DFT results

According to HSE06 + SOC, the junction between AlGaP (Al fraction 0.25) and AlGaP (Al fraction 0.9375), pseudomorphic on Al0.75Ga0.25P(001) has an electron barrier from the first layer into the second of -0.400 eV, a hole barrier from the first layer into the second of 0.425 eV, a calculated first layer's gap of 2.214 eV and a calculated second layer's gap of 2.239 eV.
According to a dielectric-dependent hybrid + SOC, the junction between β-Al1.25In0.25Ga0.5O3 and β-(Al0.25Ga0.75)2O3, pseudomorphic on β-Ga2O3(−201) has an electron barrier from the first layer into the second of -0.443 eV, a calculated first layer's gap of 5.958 eV and a calculated second layer's gap of 5.409 eV.
According to HSE06 + SOC, the junction between GaAsSb (Sb fraction 0.0625) and CdMgS (Cd fraction 0.3125), pseudomorphic on Ge(110) (remark: this method failed a lab check: barrier for electrons) has an electron barrier from the first layer into the second of 0.143 eV.
At the a dielectric-dependent hybrid + SOC level, CaSnO3/LaGaO3 on LSAT(001) (remark: this method failed a lab check: barrier for electrons) shows an electron barrier from the first layer into the second of 1.272 eV.
According to a dielectric-dependent hybrid + SOC, Ba0.5Pb0.5TiO3/NaTaO3 on SrTiO3(001) (remark: this method failed a lab check: barrier for electrons) has an electron barrier from the first layer into the second of 0.600 eV.
According to HSE06 + SOC, AlAs0.1875P0.8125/In0.0625Ga0.9375P on Al0.375Ga0.625P(001) has an electron barrier from the first layer into the second of 0.591 eV, a hole barrier from the first layer into the second of -0.458 eV, a calculated first layer's gap of 2.050 eV and a calculated second layer's gap of 2.183 eV.
At the HSE06 + SOC level, GaSb/MgSe0.75Te0.25 on GaSb(110) (remark: this method failed a lab check: barrier for electrons) shows an electron barrier from the first layer into the second of 0.242 eV.
According to HSE06 + SOC, the junction between SiGe (Ge fraction 0.8125) and SiGe (Ge fraction 0.5), pseudomorphic on Si0.125Ge0.875(001) has an electron barrier from the first layer into the second of -0.329 eV, a hole barrier from the first layer into the second of 0.184 eV, a calculated first layer's gap of 0.892 eV and a calculated second layer's gap of 0.747 eV.